Calculated properties

r²SCAN + spin-orbit coupling gives NaZnAs (sodium zinc arsenide) (#129) (remark: The undoped crystal's own electrons and holes change the coefficient by 10 μV/K or more up to 10¹⁸ per cm³ at 900 K, and the second set's often at heavier doping and lower temperature too. Those values hang on the gap, and on giving electrons and holes the same relaxation time. r2SCAN usually makes a gap too narrow) an equilibrium electron-hole pair density of the undoped crystal at 600 K of 1.1e+16 per cm³ and an equilibrium electron-hole pair density of the undoped crystal at 900 K of 3.7e+17 per cm³.